DFT results

With HSEsol, we obtain for matlockite-type BiOBr a calculated bandgap energy of 3.04 eV. Experimentally, it has a band gap of 2.77 eV.

With r2SCAN+SOC, we obtain for V₆CN₂ in P312 a calculated bandgap energy of 0.00 eV.